DFT results

1. Na2CuSiS2Se2 (Fmm2): PET-OMAD-S (machine-learned potential) frequency of the lowest Γ-point optical mode (negative values denote imaginary frequencies) 69.54 cm⁻¹
2. Na3AsSe4 (I-43m): PET-OMAD-S+D3(BJ) (machine-learned potential) frequency of the lowest Γ-point optical mode (negative values denote imaginary frequencies) 66.54 cm⁻¹
3. BaNiZnAs2 (I-4m2): MS-B86bl volume per atom 21.3 Å³ per atom
4. GaBi3Se3Te3 (Pm): LDA (remark: without LO-TO splitting) highest phonon wavenumber at q = 0 (without LO–TO splitting) 188 cm⁻¹
5. ordered Mg0.2Zn0.8Se (I-4m2): HSE frequency of the lowest Γ-point optical mode (negative values denote imaginary frequencies) 49.14 cm⁻¹
6. Sc3Ni2Ga (P4/mmm): r²SCAN lattice parameter a 3.184 Å, unit cell dimension c 9.850 Å, volumetric mass density 5.354 g/cm3, average distance from each atom to its closest neighbor 2.745 Å
7. LuCuGe (P63/mmc): vdW-DF-cx theoretical electronic band gap 0.00 eV
8. LiSrP (P-6m2), -1.2% biaxial strain in the (11-20) plane: SG4 frequency of the lowest Γ-point optical mode (negative values denote imaginary frequencies) 139.1 cm⁻¹
9. Ba2SiO4 (I4/mmm): RPA@r²SCAN formation energy from the elements -2.96 eV atom⁻¹ [lab value: Ba2SiO4 (orthorhombic, Pnma): formation enthalpy -3.3644 eV/atom (298 K)]
10. CsAlSe2 (Ama2), on the lattice of CsAlTe2: r²SCAN average distance from each atom to its closest neighbor 2.786 Å, mean Se-site bond distance (CN = 2) 2.442 Å
11. Y2IrAuC (P4/mmm): HSE theoretical electronic band gap 0.00 eV
12. KTaO3 (Pm-3m), +2.4% shear deformation between [001] and [110]: r²SCAN energy difference ΔE with respect to the unstrained lattice 2.460 meV atom⁻¹, shearing stress (τ) 2.585 GPa
13. ordered In0.5Ga0.5BP2 (Amm2): HSE (remark: doubtful) theoretical direct gap Eg,dir 1.103 eV
14. YNiAs (P63mc), fixed YPdAs cell: HSE (remark: doubtful) density of states within about 0.2 eV of the Fermi energy 0.282 states/eV per atom
15. AlB3N4 (P-4m2), -1.5% [110] uniaxial strain: G0W0+BSE 589 nm refractive index with excitonic contributions included 2.151
16. Zr2B (R3m): r²SCAN formation energy from the elements -0.49 eV atom⁻¹
17. Sc2N (P-3m1): AM05 bulk modulus K 100 GPa
18. ordered CdAs1.5P0.5 (C2): r²SCAN volume per atom 24.6 Å³ per atom
19. Ni3InAl2 (P4/mmm): GGA-PBEsol density of states within about 0.2 eV of the Fermi energy 0.370 states/eV per atom, shear modulus (VRH average) 69.04 GPa, Hill-averaged Young's modulus 180.7 GPa, C11 212.3 GPa, C12 140.5 GPa, C13 119.0 GPa
20. ordered Pb2BeS1.5Se1.5 (C2/m): HSE formation energy from the elements -0.55 eV atom⁻¹
21. Ni2AgCuIn2 (P3m1), -3% (11-20) biaxial strain: r²SCAN density of states within about 0.2 eV of the Fermi energy 0.448 states/eV per atom, average of the two in-plane principal stresses (tension taken as positive) -6.846 GPa
22. MgPdNiIn (F-43m): HSE volume per atom 15.6 Å³ per atom
23. MoZr2C3 (P3m1): MS2 theoretical electronic band gap 0.00 eV
24. IrPd (P-6m2): r²SCAN density of states within about 0.2 eV of the Fermi energy 1.652 states/eV per atom, mean Fermi speed 2.962 10⁵ m/s, orientationally averaged unscreened plasma frequency 6.647 eV, free-carrier plasma energy in the ab plane 6.586 eV, intraband plasma frequency ωp (E ∥ c) 6.767 eV, direction-averaged resistivity scaling figure of merit (ρ0λ) 5.086 10⁻¹⁶ Ω m²